Q: What does optB88-vdW//rev-vdW-DF2 give for the reaction Co(tmeda)Cl2* + H* → Co(tmeda)Cl* + HCl* on Si-terminated CoSi2(111) (tmeda: tetramethylethylenediamine) (remark: this method puts whole depositions too far uphill)?
A: The reaction energy with each species adsorbed separately is 0.63 eV.

Task: estimate the PBEsol on r2SCAN geometries result for rhodium diffusion via vacancies in CTi (Fm-3m, #225) (substituting for C, as a complex with a vacant C site) (remark: not checked against measurements; activation energies built on it missed their lab check).
Answer: activation energy for migration in three dimensions 2.49 eV and energy of the highest solute–vacancy exchange transition state above the lowest-energy solute–vacancy pair 2.49 eV

Q: What does binary-encounter-Bethe (BEB) theory on Hartree-Fock orbitals with an ωB97M-V threshold give for gaseous SnCl4(py) (name: tetrachloro(pyridine)tin) (remark: not checked against measurements)?
A: The total electron impact ionisation cross-section at 12 eV is 0.560 Å² and the total electron impact ionisation cross-section at 15 eV is 3.48 Å².

Task: estimate the transition-state theory on RPBE//r2SCAN+rVV10 result for the reaction CH3* + H* → CH4(g) (recombinative desorption) at two bonded surface atoms (Ga-CH3 and N-H) on otherwise clean GaN(10-10), with one Si atom in the nearest like top site that isn't bonded to the site (1.32 nm² cell) (remark: r2SCAN+rVV10 missed its lab check on barriers).
Answer: log10(k/s⁻¹) at 700 °C 1.6, log10(k/s⁻¹) at 900 °C 3.6 and log10(k/s⁻¹) at 1100 °C 5.0

Q: What does optB88-vdW//rev-vdW-DF2 give for the step Ir(acac)* → Ir(CH₃C(O)CHC(CH₂)O)* + H* on an Ir(100) slab (acac: acetylacetonate) (remark: this method puts whole depositions too far uphill)?
A: The reaction energy with each species adsorbed separately is -0.48 eV.

Task: estimate the ωB97M-V//ωB97X-D3(BJ) result for the gas-phase reaction B(CH₃)₂(NH₂) + NH₃ → B(CH₃)(NH₂)₂ + CH₄.
Answer: Eckart κ(T) for the highest transition state at T = 100 °C 9, Eckart κ(T) for the highest transition state at T = 200 °C 3.1, Eckart κ(T) for the highest transition state at T = 300 °C 2 and Eckart κ(T) for the highest transition state at T = 400 °C 1.6

Task: estimate the LAK on r2SCAN geometries result for a Ga atom (bonded to 4 O; 2.70 Å from the defect) at interstitial H (charge +1; as a hydroxyl; nearest metals Ga at 2.3 Å, In at 2.6 Å, In at 2.6 Å, Ga at 2.7 Å and Ga at 2.7 Å) in amorphous In-Ga mixed oxide with a molar In-to-Ga ratio of 1:2 (remark: such values missed their lab check; a learned potential made the glass).
Answer: ⁷¹Ga quadrupolar coupling constant C_Q -14.1 MHz

Task: estimate the RPBE//r2SCAN+rVV10 result for the reaction Sn-O-H* + ZrCl4 → Sn-O-ZrCl3* + HCl (next cycle's ligand exchange; following O-H* + SnCl4 → O-SnCl3* + HCl and then O-SnCl3* + H2O → O-SnCl2(OH)* + HCl and then O-SnCl2(OH)* + H2O → O-SnCl(OH)2* + HCl and then O-SnCl(OH)2* + H2O → O-Sn(OH)3* + HCl; the grafted Sn is bonded to one O and one OH of the surface) on (101) face of α-cristobalite (SiO₂) bearing 4.9 single silanols (≡Si–OH) per square nanometre (1.63 nm² supercell) (remark: not checked against measurements; includes a rearrangement of the surface; the starting surface has a lower form).
Answer: initial-state adsorption energy ΔE_ads (negative if energetically favourable) -0.46 eV

Q: What does HSE06 on r2SCAN geometries give for an O atom (bonded to 2 In and 1 Zn; 3.79 Å from the defect) at two interstitial H from a split H2 (charge 0; as one H on metal and a hydroxyl; the metals nearest to either H are Zn at 1.7 Å, Zn at 1.8 Å, Zn at 2.2 Å, In at 2.6 Å and In at 2.8 Å) in amorphous In-Ga-Zn oxide (In:Ga:Zn = 2:1:3) (remark: such values missed their lab check; a learned potential made the glass; the sign means little, as η is near 1)?
A: The NQCC C_Q for ¹⁷O is 4.95 MHz.

Q: What does ωB97M-V without VV10//ωB97X-D3(BJ) give for gaseous Cu(acac)(PMe3) (name: (acetylacetonato)(trimethylphosphine)copper) (remark: not checked against measurements)?
A: The average static electronic dipole polarizability is 23.9 Å³.

Task: estimate the r2SCAN + T-matrix and Boltzmann transport result for In on Zn's site in zinc-blende ZnSe (F-43m) (charge +1, no free-carrier scattering, 1e20 defects/cm³) (remark: this method missed its lab check on dopants that give free carriers).
Answer: average inverse relaxation time for phonon-defect scattering at 0.5 THz (mass term only) 0.011 ns⁻¹, average inverse relaxation time for phonon-defect scattering at 1 THz (mass term only) 0.31 ns⁻¹, average inverse relaxation time for phonon-defect scattering at 1.5 THz (mass term only) 5.8 ns⁻¹, average inverse relaxation time for phonon-defect scattering at 2 THz (mass term only) 18 ns⁻¹ and average inverse relaxation time for phonon-defect scattering at 3 THz (mass term only) 10 ns⁻¹

Q: What does r2SCAN-D4/SMD//B3LYP-D4 give for the aqueous reaction of water with the SiO₂ model cluster Si(OH)₂F-OSiH₃ that breaks the Si–O bond (neat H₂O, associative path, 4 added explicit H₂O) (remark: this method missed its lab check)?
A: The G(TS4) − G(separated reactants) for Si-O cleavage at 25 °C is 49.1 kJ mol⁻¹ and the product-complex free energy at 25 °C, referenced to the free reactants is 16.8 kJ mol⁻¹.

Task: estimate the HSE06 hybrid DFT result for interstitial oxygen near the interface between HfO₂ and Si(001) (0.6 Å into the Si from interface 2, the lower (001) face of Si against HfO2, bonded to 2 Si at charge 0, bonded to 1 Hf + 1 Si at charge -2) (remark: one site in one model; a metastable level; includes a wider rearrangement of the stack; its rebonding leaves an atom further out short of a bond; the defect moves or rebonds away from this site; its depth differs with its charge; this method missed its lab check; includes rebonding).
Answer: ΔQ = (Σ mi ΔR_i²)^½ between charge states -1 and -2 13.9 amu^½ Å

Task: estimate the r2SCAN+rVV10 result for the 7-cation-layer free-standing (0001) slab of hexagonal wurtzite AlN (P63mc) (2×2 cell, 3 OH⁻ on the positive face and 3 H⁺ on the negative face, 1 La substituting Al per 33 Å² cell, dopants in the middle layers) (remark: not checked against measurements).
Answer: mean CN_eff(La) 4.0, average bond length d_avg at the La site 2.239 Å, average Bader charge on the lanthanum atoms 1.74 e and mean change of the bond vectors well away from the dopants 0.03 Å

Q: What does HSE06 hybrid DFT give for Y_Al-V_N in w-AlN (charge -2, spin 1/2, about Cs symmetry, nucleus: Y with 4 N at 2.22 to 2.90 Å, part of the defect and with the most spin) (remark: hardly checked against measurements for such a metal; the orbital term is left out, and may be large; the isotropic part lacks core polarization)?
A: The smallest-magnitude principal value of the ⁸⁹Y hyperfine tensor is -5.64 MHz, the yttrium-89 principal hyperfine coupling of intermediate magnitude is -11.6 MHz and the ⁸⁹Y principal hyperfine coupling constant (largest in magnitude) is -46.1 MHz.

Task: estimate the DFT (PBEsol) result for anti-site disordering in AlNi₃ (Pm-3m, #221) (degree of long-range order 0.00 on a scale from 0 (random) to 1 (ordered), ferromagnetic initial guess).
Answer: root mean square deviation (RMSD) of atomic positions from the lattice sites 0.11 Å and ε_max, largest principal strain against the volume-matched perfect crystal, in any cell, ±2 pp 0.6 %